Computed values

| compound | space group | system | method | mean distance to the nearest neighbour [Å] | shortest distance from Hf to its first shell of neighbours [Å] | longest distance from Hf to its first shell of neighbours [Å] |
|---|---|---|---|---|---|---|
| Hf4AgZnAl6 | C2/m, monoclinic | +1.5% shear deformation between [010] and [100] | DFT-PBEsol | 2.739 | 3.032 | 3.294 |